First-principles data

P4$_{3}$2$_{1}$2 SiO$_{2}$(100) with a Fm-3m BaF$_{2}$(111) overlayer was studied in r2SCAN+rVV10 with HSE06 band edges, where its hole barrier from BaF$_{2}$ into SiO$_{2}$ equals -0.606 eV and its electron barrier from SiO$_{2}$ into BaF$_{2}$ equals 0.638 eV.
the interface between Au and GaP(110) was studied in r2SCAN, where its energy per unit interface area equals 0.666 J/m².
1L-ZrSe$_{2}$ supported on Pt(111) was studied in r2SCAN+rVV10 (remark: the sheet didn't stay whole), where its unrelaxed interfacial cleavage energy equals 1.37 J/m², its interface distance d equals 2.42 Å, its work function Φ of the contact equals 5.83 eV and its change in vacuum level upon adsorption of the 2D material equals -0.710 eV.
P42/nmc ZrO2(001) on Pbca HfO2(010) was studied in r2SCAN+rVV10 with HSE06 band edges, where its hole barrier from ZrO$_{2}$ into HfO$_{2}$ equals -0.211 eV and its electron barrier from HfO$_{2}$ into ZrO$_{2}$ equals -0.528 eV.
Within r2SCAN+rVV10 with HSE06 band edges, P4/ncc Sr$_{3}$SiO$_{5}$(101) with a Fm-3m SrF$_{2}$(111) overlayer is found to have a hole barrier from SrF$_{2}$ into Sr$_{3}$SiO$_{5}$ of -4.60 eV and an electron barrier from Sr$_{3}$SiO$_{5}$ into SrF$_{2}$ of -1.14 eV.
NaNbO$_{3}$/NaSbO$_{3}$ (substrate: Ba$_{0.5}$Sr$_{0.5}$TiO$_{3}$(001)) was studied in a dielectric-dependent hybrid + SOC (remark: this method failed a lab check: barrier for electrons), where its electron barrier from NaNbO$_{3}$ into NaSbO$_{3}$ equals -0.916 eV.
Within r2SCAN+rVV10 with HSE06 band edges, P-4m2 AlInAs$_{2}$(112) [zincblende (110)] with a Fd-3m MgAl$_{2}$O$_{4}$(100) overlayer, coincidence cell 4 is found to have a hole barrier from MgAl$_{2}$O$_{4}$ into AlInAs$_{2}$ of -4.58 eV and an electron barrier from AlInAs$_{2}$ into MgAl$_{2}$O$_{4}$ of 1.29 eV.
the F-43m ZnTe(110)/R3m GeTe(11-20) interface was studied in r2SCAN+rVV10, where its interfacial work of separation equals 0.672 J/m², its d$_{min}$ (film–substrate) equals 2.68 Å and its interfacial dipole energy equals -0.0118 eV.